Si-doped 180° (010) domain wall (Si on the Hf site) in the polar orthorhombic Pca2_1 phase of HfO2, tetragonal pattern kept, polar layers in register, +1% biaxial strain transverse to the polar axis, charge 0, defect at (0, 0, 0) (non-polar parent cell), 1 defect per 53 Å² of wall, path with O staying inside its cation tetrahedron; PBEsol on r²SCAN+rVV10 geometries (remark: not checked against measurements; the wall slides freely from some places); highest overall climb for the wall to pass the defect (easier direction) 1.069 eV; highest overall climb for the wall to pass the defect (harder direction) 1.070 eV